DFT results

According to HSE06 hybrid DFT, the hydrogen–vacancy complex (H<sub>i</sub>–Va<sub>Te</sub>) in zinc-blende ZnTe (ground-state structure at each charge state q) (remark: not checked against measurements) has a relaxation volume for q = +1, E<sub>F</sub> at the VBM of 0.7 Å^3, a ΔV<sub>rel</sub> (q = +1, E<sub>F</sub> = E<sub>C</sub>) of 18.2 Å^3, a minimum dE_f/dε over defect orientations for biaxial tensile strain in the (001) plane, q = +1, E<sub>F</sub> at the VBM of -27 meV/%, a biaxial strain coefficient of the defect formation energy ((001) plane, tensile positive), highest value over all orientations, charge state +1, Fermi energy at the valence-band edge of 48 meV/%, a minimum ∂E<sub>form</sub>/∂ε over orientations, uniaxial tension along [110] with lateral relaxation, charge state +1, Fermi level at E<sub>v</sub> of -20 meV/% and a formation energy change per unit tensile strain under [110] uniaxial stress, highest value over orientations, q = +1, E<sub>F</sub> at the valence band maximum of 67 meV/%.
According to RPBE on r2SCAN geometries, Ir on N's site in Nb4N3 [I4/mmm] (the lowest of the inequivalent sites, rich limits set by the pure elements or spontaneous vacancies, ignoring other compounds) (remark: not checked against measurements) has a heat of solution of bulk iridium at the Nb-rich limit of 4.32 eV and a heat of solution of bulk iridium at the N-rich limit of 6.15 eV.